Compound & Symmetry & Case & Functional & Work function [eV] \\
\hline
Al3Co3Si (01-12) & R-3m & - & DFT (r2SCAN) & 4.51 \\
Sc2SiAs (101) & Cmcm & - & r2SCAN+rVV10 & 4.10 \\
Hf3As2 (013) & Pnma & - & DFT (r2SCAN) & 3.74 \\
Ni4ZrGe2 (210) & P4_2/mnm & nonmagnetic calculation & DFT (LDA) & 4.53 \\
W2Ta3Ti2N8 (0001) & P-6m2 & - & DFT (r2SCAN) & 6.87 \\
Al2Ga3Sc (111) & P-4m2 & - & DFT (r2SCAN) & 4.05 \\
AlZn2Nb (112) & P4/mmm & - & DFT (r2SCAN) & 4.27 \\
AlNi5Ge3 (11-22) & P6_3/mcm & nonmagnetic calculation & DFT (r2SCAN) & 4.69 \\
PtSr3BO2N (112) & P4/nmm & - & r2SCAN+rVV10 & 2.33 \\
CoRh3 & P63/mmc & (20-21) surface & DFT (r2SCAN) & 4.90 \\
Ta2ScN (110) & I4/mmm & - & DFT (r2SCAN) & 4.02 \\
WFeSr2O6 (112) & P2_1/c & - & DFT (r2SCAN) & 3.64 \\
NiAs-type PdSb (11-20) & - & - & r2SCAN+rVV10 & 4.80 \\
Ir2RuCsAs3 (001) & F222 & - & DFT (r2SCAN) & 1.53 \\
Ta2Zr3Si3C (0001) & P6_3/mcm & - & DFT (r2SCAN) & 3.45 \\
Pt2Ta (110) & Pnma & - & DFT (r2SCAN) & 4.72 \\
Pd6Ca2Si (20-25) & R-3m & - & DFT (LDA) & 4.50 \\
HfTi2Al & Cmcm & (221) surface & DFT (r2SCAN) & 4.01 \\
ZrTaRu2 & P4/mmm & (111) surface & DFT (r2SCAN) & 4.23 \\
Cu3Pt5Li (100) & Pmmm & - & DFT (r2SCAN) & 4.78 \\
HfSc2Ge3 (010) & Cmcm & - & DFT (r2SCAN) & 3.10 \\
FeMn2Ge (110) & F-43m & - & DFT (r2SCAN) & 4.45 \\
Sc3WRe5 & R-3m & (0001) surface & DFT (PBEsol) & 3.03 \\
Pt2Ni3 (20-1) & P-1 & - & DFT (r2SCAN) & 5.09 \\